DFT results

Formula, Space group, Theory, Result
Sr3BiAs, Pmmn, r2SCAN+rVV10, elastic constant (C11) 69.7 GPa; elastic constant (C12) 16.7 GPa; elastic constant (C13) 32.3 GPa; elastic constant (C22) 59.2 GPa; elastic constant (C23) 16.4 GPa; elastic constant (C33) 56.5 GPa
Sm6RuO12, R-3, r²SCAN, mean electron effective mass 6.80 electron masses
Pd3AuAl2, P21/m, r²SCAN, mean Bader basin volume (Pd) 18.6 Å³; mean Bader basin volume (Au) 20.6 Å³; mean Bader basin volume (Al) 6.2 Å³
Ca3Sb4, Cmcm, r2SCAN+rVV10, volume 29 Å³ per atom
RbCm(SO4)2, P2/c, HSE, calculated band gap 7.0 eV
In7IrVO8, F-43m, r²SCAN, elastic constant (C11) 234 GPa; elastic constant (C12) 80.3 GPa; elastic constant (C44) 36.2 GPa
VIrGa, Cmcm, r²SCAN, formation energy -0.5 eV per atom
La3Bi, Pm-3m, r2SCAN+rVV10, "electrons per atom (filled shells, Bi 6p) 3.5; band centre from the Fermi level (filled shells, Bi 6p) -2.74 eV"